DFT results

Within PET-MAD-S 1.6 (machine-learned potential), Nb$_{2}$MoSi$_{2}$ (P4/mbm) is found to have a G$_{Hill}$ of 102.5 GPa, a Young's modulus E in the Hill approximation of 259.3 GPa, an elastic constant C$_{11}$ of 328.3 GPa, an elastic constant C$_{12}$ of 128.1 GPa, an elastic constant C$_{13}$ of 124.0 GPa and an elastic constant C$_{33}$ of 259.4 GPa.
AgNb$_{6}$Ta (Pm$\bar{3}$) was studied in BLYP, where its cell volume per atom equals 19.0 Å³/atom.